First-principles data

Compound  Space group  System  Functional  Remark  Result
WSiC2  No. 156  -  PET-MAD-S 1.6 (machine-learned potential)  -  lowest ω_opt(Γ) (< 0 if imaginary) 167.4 cm^-1
CSi5  No. 157  -  DFT-LDA  doubtful: it includes the strain energy of another functional's geometry  formation energy 0.17 eV/atom
Ti3VSi8  Amm2  -1.6% biaxial strain in the (001) plane  PET-OMat-S (machine-learned potential)  -  volume per atom 13.8 Å3/atom
B5P3As2  Imm2  -  r2SCAN meta-GGA  -  volume per atom 12.4 Å3/atom